First-principles data

Task: estimate the r2SCAN+U+rVV10 result for CoMn3O8 (R-3m) (at 300 K).
Answer: cubic anharmonic force as a percentage of the harmonic force at classical thermal displacements 13, four-phonon scattering as a percentage of all scattering of heat-carrying phonons 3 and percentage of κ_lat carried by phonon coherences 1

Task: estimate the r2SCAN+rVV10 result for ordered Hg0.5Zn0.5Se (Cm) (T = 300 K).
Answer: cubic anharmonic force as a percentage of the harmonic force at classical thermal displacements 25, four-phonon scattering as a percentage of all scattering of heat-carrying phonons 36 and percentage of κ_lat carried by phonon coherences 14

Q: What does r²SCAN give for double perovskite La2MgHfO6 (T = 300 K)?
A: The cubic anharmonic force as a percentage of the harmonic force at classical thermal displacements is 14, the four-phonon scattering as a percentage of all scattering of heat-carrying phonons is 6 and the percentage of κ_lat carried by phonon coherences is 11.

Q: What does r²SCAN give for SrZrGeO5 (C2/c) (T = 300 K)?
A: The cubic anharmonic force as a percentage of the harmonic force at classical thermal displacements is 16, the four-phonon scattering as a percentage of all scattering of heat-carrying phonons is 15 and the percentage of κ_lat carried by phonon coherences is 23.

Task: estimate the r²SCAN result for AuGeSiP3 (Cm) (at 600 K).
Answer: cubic anharmonic force as a percentage of the harmonic force at classical thermal displacements 25, four-phonon scattering as a percentage of all scattering of heat-carrying phonons 19 and percentage of κ_lat carried by phonon coherences 4

Task: estimate the r2SCAN+rVV10 result for Ca6TeSe5 (C2/m) (at 300 K).
Answer: cubic anharmonic force as a percentage of the harmonic force at classical thermal displacements 18 and four-phonon scattering as a percentage of all scattering of heat-carrying phonons 9

Q: What does r2SCAN+rVV10 give for YPSe2S2 (P-1) (T = 300 K)?
A: The cubic anharmonic force as a percentage of the harmonic force at classical thermal displacements is 17, the four-phonon scattering as a percentage of all scattering of heat-carrying phonons is 7 and the percentage of κ_lat carried by phonon coherences is 5.

Task: estimate the r²SCAN result for SrNbF7 (P2_1/m) (T = 300 K).
Answer: cubic anharmonic force as a percentage of the harmonic force at classical thermal displacements 16, four-phonon scattering as a percentage of all scattering of heat-carrying phonons 24 and percentage of κ_lat carried by phonon coherences 32

Task: estimate the r2SCAN+rVV10 result for BiSiTe3 (R-3) (T = 300 K).
Answer: cubic anharmonic force as a percentage of the harmonic force at classical thermal displacements 18, four-phonon scattering as a percentage of all scattering of heat-carrying phonons 8 and percentage of κ_lat carried by phonon coherences 4

Task: estimate the r²SCAN result for LaInTeO6 (P-31c) (at 600 K).
Answer: cubic anharmonic force as a percentage of the harmonic force at classical thermal displacements 19, four-phonon scattering as a percentage of all scattering of heat-carrying phonons 8 and percentage of κ_lat carried by phonon coherences 13

Q: What does r2SCAN+rVV10 give for Lu2CAt2 (P-3m1) (T = 300 K)?
A: The cubic anharmonic force as a percentage of the harmonic force at classical thermal displacements is 16, the four-phonon scattering as a percentage of all scattering of heat-carrying phonons is 6 and the percentage of κ_lat carried by phonon coherences is 2.

Task: estimate the r²SCAN result for anticotunnite lithium oxide (T = 300 K).
Answer: cubic anharmonic force as a percentage of the harmonic force at classical thermal displacements 17, four-phonon scattering as a percentage of all scattering of heat-carrying phonons 18 and percentage of κ_lat carried by phonon coherences 30

Task: estimate the r²SCAN result for stannite Cu2HgSnS4 (T = 300 K).
Answer: cubic anharmonic force as a percentage of the harmonic force at classical thermal displacements 24, four-phonon scattering as a percentage of all scattering of heat-carrying phonons 36 and percentage of κ_lat carried by phonon coherences 7

Task: estimate the r²SCAN result for Zn3Se2S (Cc) (T = 600 K).
Answer: cubic anharmonic force as a percentage of the harmonic force at classical thermal displacements 30 and four-phonon scattering as a percentage of all scattering of heat-carrying phonons 23

Q: What does r2SCAN+U give for Ba3Fe2TeO9 (P6_3mc) (T = 600 K)?
A: The cubic anharmonic force as a percentage of the harmonic force at classical thermal displacements is 22, the four-phonon scattering as a percentage of all scattering of heat-carrying phonons is 17 and the percentage of κ_lat carried by phonon coherences is 36.

Task: estimate the r2SCAN+U result for CoAsO4 (I41md) (at 600 K).
Answer: cubic anharmonic force as a percentage of the harmonic force at classical thermal displacements 15, four-phonon scattering as a percentage of all scattering of heat-carrying phonons 10 and percentage of κ_lat carried by phonon coherences 4

Task: estimate the r²SCAN result for PbFCl-type HoSF (T = 600 K).
Answer: cubic anharmonic force as a percentage of the harmonic force at classical thermal displacements 19, four-phonon scattering as a percentage of all scattering of heat-carrying phonons 11 and percentage of κ_lat carried by phonon coherences 11

Task: estimate the r²SCAN result for YAgTe2O8 (I-4) (T = 300 K).
Answer: cubic anharmonic force as a percentage of the harmonic force at classical thermal displacements 16, four-phonon scattering as a percentage of all scattering of heat-carrying phonons 5 and percentage of κ_lat carried by phonon coherences 17

Task: estimate the r2SCAN+rVV10 result for ordered BaSe0.75S0.25 (R-3m) (T = 300 K).
Answer: cubic anharmonic force as a percentage of the harmonic force at classical thermal displacements 20, four-phonon scattering as a percentage of all scattering of heat-carrying phonons 12 and percentage of κ_lat carried by phonon coherences 3

Q: What does r²SCAN give for Sr2ErRuO6 (P21/c) (at 300 K)?
A: The cubic anharmonic force as a percentage of the harmonic force at classical thermal displacements is 15, the four-phonon scattering as a percentage of all scattering of heat-carrying phonons is 10 and the percentage of κ_lat carried by phonon coherences is 12.

Task: estimate the r²SCAN result for Ba3ZnSb2O9 (P-3m1) (T = 300 K).
Answer: cubic anharmonic force as a percentage of the harmonic force at classical thermal displacements 16, four-phonon scattering as a percentage of all scattering of heat-carrying phonons 8 and percentage of κ_lat carried by phonon coherences 11

Task: estimate the r²SCAN result for ErS2 (P2_1/c) (T = 600 K).
Answer: cubic anharmonic force as a percentage of the harmonic force at classical thermal displacements 21, four-phonon scattering as a percentage of all scattering of heat-carrying phonons 10 and percentage of κ_lat carried by phonon coherences 17

Q: What does r2SCAN+rVV10 give for chalcopyrite CdSnP2 (I-42d) (at 300 K)?
A: The cubic anharmonic force as a percentage of the harmonic force at classical thermal displacements is 18, the four-phonon scattering as a percentage of all scattering of heat-carrying phonons is 18 and the percentage of κ_lat carried by phonon coherences is 1.

Task: estimate the r2SCAN+U result for SrMn3(P2O7)2 (P2_1/c) (T = 600 K).
Answer: cubic anharmonic force as a percentage of the harmonic force at classical thermal displacements 19, four-phonon scattering as a percentage of all scattering of heat-carrying phonons 13 and percentage of κ_lat carried by phonon coherences 41

Q: What does r²SCAN give for chalcopyrite BeGeN2 (T = 600 K)?
A: The cubic anharmonic force as a percentage of the harmonic force at classical thermal displacements is 17, the four-phonon scattering as a percentage of all scattering of heat-carrying phonons is 4 and the percentage of κ_lat carried by phonon coherences is 1.

Task: estimate the r²SCAN result for ZnRuO4 (P2/c) (at 300 K).
Answer: cubic anharmonic force as a percentage of the harmonic force at classical thermal displacements 16, four-phonon scattering as a percentage of all scattering of heat-carrying phonons 6 and percentage of κ_lat carried by phonon coherences 7

Task: estimate the r²SCAN result for AgCu2VSe4 (P-42m) (T = 300 K).
Answer: cubic anharmonic force as a percentage of the harmonic force at classical thermal displacements 21, four-phonon scattering as a percentage of all scattering of heat-carrying phonons 18 and percentage of κ_lat carried by phonon coherences 2

Q: What does r²SCAN give for Gd6BiO12 (R-3) (T = 600 K)?
A: The cubic anharmonic force as a percentage of the harmonic force at classical thermal displacements is 25, the four-phonon scattering as a percentage of all scattering of heat-carrying phonons is 8 and the percentage of κ_lat carried by phonon coherences is 19.

Task: estimate the r²SCAN result for CaPtF6 (P-31c) (at 300 K).
Answer: cubic anharmonic force as a percentage of the harmonic force at classical thermal displacements 17, four-phonon scattering as a percentage of all scattering of heat-carrying phonons 26 and percentage of κ_lat carried by phonon coherences 22

Task: estimate the r²SCAN result for RbScS2 (R-3m) (T = 300 K).
Answer: cubic anharmonic force as a percentage of the harmonic force at classical thermal displacements 19, four-phonon scattering as a percentage of all scattering of heat-carrying phonons 8 and percentage of κ_lat carried by phonon coherences 2

Task: estimate the r²SCAN result for chalcopyrite magnesium germanium arsenide (T = 300 K).
Answer: cubic anharmonic force as a percentage of the harmonic force at classical thermal displacements 18, four-phonon scattering as a percentage of all scattering of heat-carrying phonons 10 and percentage of κ_lat carried by phonon coherences 1

Q: What does r2SCAN+U give for FePO4·H2O (C2/c) (at 600 K)?
A: The cubic anharmonic force as a percentage of the harmonic force at classical thermal displacements is 21, the four-phonon scattering as a percentage of all scattering of heat-carrying phonons is 26 and the percentage of κ_lat carried by phonon coherences is 26.